Computed values

At the HSE06@PBE level, a freestanding sheet of MgAu2SiS4 shows an E_vac − E_CBM of 3.11 eV.

At the PBE0@PBE level, a freestanding sheet of AlBAs2 shows an E_vac − E_CBM of 2.94 eV.

At the HSE03 level, a freestanding sheet of ordered W0.5Mo0.5O3 (in-plane ε_xx = ε_yy = -0.75%) (remark: doubtful) shows an E_vac − E_CBM of 7.16 eV.

At the HSEsol level, a freestanding sheet of WSSe (remark: doubtful) shows an E_vac − E_CBM of 3.42 eV.

According to r²SCAN, a sheet of SnCdSe2 (+1.5% uniaxial strain along a shortest lattice vector) (remark: doubtful) has an E_vac − E_CBM of 4.09 eV.

At the AM05 level, a freestanding sheet of Ga3Se2S (in-plane ε_xx = ε_yy = -1.5%) shows an E_vac − E_CBM of 3.53 eV.

At the GGA-PBEsol level, a freestanding sheet of NiO8Cl2 (in-plane ε_xx = ε_yy = +0.5%) shows an E_vac − E_CBM of 6.30 eV.

At the GGA-PBEsol level, a sheet of CdCl2 shows an E_vac − E_CBM of 3.91 eV.

According to GGA-PBEsol, a freestanding sheet of GaS (gallium monosulfide) has an E_vac − E_CBM of 3.76 eV.

At the BLYP level, a sheet of PbTe shows an E_vac − E_CBM of 3.18 eV.

At the SCAN level, a freestanding sheet of MoS2 (molybdenum(IV) sulfide) (uniaxially strained in-plane by +1.5%, normal to a shortest lattice vector) shows an E_vac − E_CBM of 4.52 eV.

At the GGA-PBE level, a freestanding sheet of Sb2OTe2 (in-plane ε_xx = ε_yy = -1.5%) shows an E_vac − E_CBM of 3.76 eV.

At the HSE level, a freestanding sheet of BiAsTa2O4S4 (constrained to the BiPTa2O4S4 lattice) (remark: doubtful) shows an E_vac − E_CBM of 3.74 eV.

At the PW91 level, a freestanding sheet of Ga2NCl shows an E_vac − E_CBM of 3.61 eV.

At the HSE06@PBE level, a freestanding sheet of SnSSe (remark: doubtful) shows an E_vac − E_CBM of 5.25 eV.

At the GGA-PBEsol level, a sheet of Bi2Te2S (+4% biaxial strain in its plane) shows an E_vac − E_CBM of 5.03 eV.